Calculated properties

Calculations on a two-atom system of uncharged Co and Cs in free space (zero of energy at infinitely separated atoms, lowest electronic state obtained) with scalar-relativistic ωB97M-V (remark: not checked against measurements) yield an interaction energy (2.2 Å apart) of 0.488 eV and an interaction energy (2.4 Å apart) of -0.189 eV.